When LuOsB2 (lutetium osmium boride) [#62] is calculated with r2SCAN, the calculated density is 13.50 g/cm^3, the energy relative to competing phases is -4 meV per atom, the crystal binding energy relative to isolated atoms is 6.89 eV/atom and the total DOS at the Fermi energy is 0.34 per eV per atom.
We ran r2SCAN on BaCa2Zn2 [Cmmm] and found that its mean E_vac for a set of vacancies is 1.01 eV.
When La2TaN3 (lanthanum tantalum nitride) [#15] is calculated with r2SCAN, the mean atomic volume is 17 Å3/atom.
We ran r2SCAN on CaNi2Cu3 [P6/mmm] and found that its mean atomic volume is 14 Å3/atom.
When CrSeBr [Pmmn] is calculated with r²SCAN+rVV10, the shear modulus is 24 GPa and the elastic modulus (E) is 58 GPa.
When BaLaGaO4 (barium lanthanum gallium oxide) [#19] is calculated with r2SCAN, the clamped-ion permittivity ε∞ computed with the r2SCAN functional is 4.04.
We ran r²SCAN+rVV10 on Bi6WO12 [R-3] and found that its incompressibility is 82 GPa.
We ran DD-RSH-CAM with spin-orbit coupling on β-Ga2Se3 and found that its calculated energy band gap is 2.5 eV. In experiments on it, the band gap is 1.96 eV (β, 300 K, indirect, electroabsorption).
We ran r2SCAN on PrGa4 [Imma] and found that its incompressibility is 71 GPa.
When HfZr4O (hafnium zirconium oxide) [#15] is calculated with r2SCAN, the DFT-r2SCAN adsorption energy of atomic hydrogen is -1.18 eV.
When LiBaN (lithium barium nitride) [#62] is calculated with HSE06, the calculated energy band gap is 1.3 eV.
When MgNa2SiO4 [#7] is calculated with a calculation of effective masses (r²SCAN on HSE06's structure, without spin-orbit coupling), the magnitude of the exchange splitting of the conduction band edge is 0.00 eV, the energy separation to the next conduction band at the CBM is 3.03 eV, the minimum energy spacing between the highest and second-highest valence bands near the band edge is 0.01 eV, the hole effective mass in the lightest direction is 3.82 m0, the maximum eigenvalue of the hole effective-mass tensor is 13.09 m0 and the energy separation between the VBM and the opposite-spin valence band edge is 0.00 eV.